Computed values

Crystal  Symmetry  Case  measured  Functional  Remark  Result
HfSSe  P2/m  -  -  GW (G0W0 from LDA)  -  theoretical direct band gap 1.199 eV
tantalum niobium carbide (Ta$_{8}$Nb$_{2}$C$_{5}$)  C2/m  +4.5% strain along [100], no Poisson relaxation  -  revPBE  -  density of states N(E) averaged over approximately E$_{F}$ ± 0.4 eV 0.333 states/eV per atom
strontium calcium titanium oxide (SrCaTi$_{2}$O$_{6}$)  P4mm  (001) in-plane biaxial strain of +1.2%  -  rigid-ion Morse (force field)  doubtful  energy difference ΔE with respect to the unstrained lattice 2.862 meV/atom; mean biaxial stress (tension positive) 3.190 GPa
magnesium cadmium zinc oxide (MgCdZnO$_{3}$)  P2$_{1}$  (001) in-plane biaxial strain of +1.5%  -  PBEsol  doubtful: it relaxed to a cell whose proportions differ from the given one's by over 8%  electron effective mass m* 0.20 m₀
4H-Si  P6$_{3}$/mmc  (11$\bar{2}$0) in-plane biaxial strain of +2%  unstrained Si (phase not stated): band gap 1.12 eV (298 K, indirect, bulk)  rSCAN  -  theoretical band gap 0.52 eV
CdMnS2  Cm  -  -  PET-OMat-S (machine-learned potential)  without LO-TO splitting  ω$_{max}$(Γ) 289 cm-1
Li-Ag-Zn-Pb compound Li$_{2}$Ag$_{4}$ZnPb  R$\bar{3}$m  (0001) in-plane biaxial strain of -1.2%  -  PET-OMat-S (machine-learned potential)  -  cell volume per atom 17.8 Å³/atom
hafnium zirconium oxide (HfZrO$_{4}$)  Pc  (001) in-plane biaxial strain of -0.5%  -  PBEsol  -  energy difference ΔE with respect to the unstrained lattice 0.904 meV/atom; mean biaxial stress (tension positive) -2.382 GPa